DFT results

AgRhBa2 in P21/m; r²SCAN; imaginary dielectric function ε_2 (interband only) at 3 eV: 11; imaginary dielectric function ε_2 (interband only) at 5 eV: 3.1
Fe4Rh in I4/m; r²SCAN; imaginary dielectric function ε_2 (interband only) at 0.5 eV: 39; imaginary dielectric function ε_2 (interband only) at 0.75 eV: 37; imaginary dielectric function ε_2 (interband only) at 1 eV: 36; imaginary dielectric function ε_2 (interband only) at 1.25 eV: 29; imaginary dielectric function ε_2 (interband only) at 1.5 eV: 25; imaginary dielectric function ε_2 (interband only) at 2 eV: 22
SnRh2Sb in P21/m; r²SCAN; imaginary dielectric function ε_2 (interband only) at 0.5 eV: 9.1; imaginary dielectric function ε_2 (interband only) at 0.75 eV: 16; imaginary dielectric function ε_2 (interband only) at 1 eV: 21; imaginary dielectric function ε_2 (interband only) at 1.25 eV: 24; imaginary dielectric function ε_2 (interband only) at 1.5 eV: 24; imaginary dielectric function ε_2 (interband only) at 2 eV: 22
CaGaSn in P63/mmc; r²SCAN; imaginary dielectric function ε_2 (interband only) at 3 eV: 22; imaginary dielectric function ε_2 (interband only) at 5 eV: 6.9
ErHg3 in P63/mmc; r²SCAN; imaginary dielectric function ε_2 (interband only) at 3 eV: 9.6; imaginary dielectric function ε_2 (interband only) at 5 eV: 5.3
Y8Si3Te3Se in R-3m; r2SCAN+rVV10; imaginary dielectric function ε_2 (interband only) at 0.5 eV: 38; imaginary dielectric function ε_2 (interband only) at 0.75 eV: 13; imaginary dielectric function ε_2 (interband only) at 1 eV: 11; imaginary dielectric function ε_2 (interband only) at 1.25 eV: 9.4; imaginary dielectric function ε_2 (interband only) at 1.5 eV: 11; imaginary dielectric function ε_2 (interband only) at 2 eV: 12
TaTi7C8 in Fm-3m; r²SCAN; imaginary dielectric function ε_2 (interband only) at 3 eV: 22; imaginary dielectric function ε_2 (interband only) at 5 eV: 11
PdPtAl2 in Fm-3m; r²SCAN; imaginary dielectric function ε_2 (interband only) at 3 eV: 10; imaginary dielectric function ε_2 (interband only) at 5 eV: 5.4
Zn5CuPt2 in I4/mmm; r²SCAN; imaginary dielectric function ε_2 (interband only) at 0.5 eV: 23; imaginary dielectric function ε_2 (interband only) at 0.75 eV: 20; imaginary dielectric function ε_2 (interband only) at 1 eV: 22; imaginary dielectric function ε_2 (interband only) at 1.25 eV: 24; imaginary dielectric function ε_2 (interband only) at 1.5 eV: 29; imaginary dielectric function ε_2 (interband only) at 2 eV: 9.5
TaNb14Ru in P4/mmm; r²SCAN; imaginary dielectric function ε_2 (interband only) at 0.5 eV: 76; imaginary dielectric function ε_2 (interband only) at 0.75 eV: 33; imaginary dielectric function ε_2 (interband only) at 1 eV: 19; imaginary dielectric function ε_2 (interband only) at 1.25 eV: 19; imaginary dielectric function ε_2 (interband only) at 1.5 eV: 25; imaginary dielectric function ε_2 (interband only) at 2 eV: 25
CoNi in C2/m; r²SCAN; imaginary dielectric function ε_2 (interband only) at 0.5 eV: 40; imaginary dielectric function ε_2 (interband only) at 0.75 eV: 34; imaginary dielectric function ε_2 (interband only) at 1 eV: 35; imaginary dielectric function ε_2 (interband only) at 1.25 eV: 36; imaginary dielectric function ε_2 (interband only) at 1.5 eV: 34; imaginary dielectric function ε_2 (interband only) at 2 eV: 29
RhRu3 in Pmmn; r²SCAN; imaginary dielectric function ε_2 (interband only) at 3 eV: 35; imaginary dielectric function ε_2 (interband only) at 5 eV: 7.8